Simulation summary

compound & symmetry & method & formation energy [eV/atom] \\
\hline
LiMnB$_4$ & Immm, no. 71 & r²SCAN & -0.20 \\
ScGe2Cl6F & P-6m2 & r2SCAN+rVV10 & -1.55 \\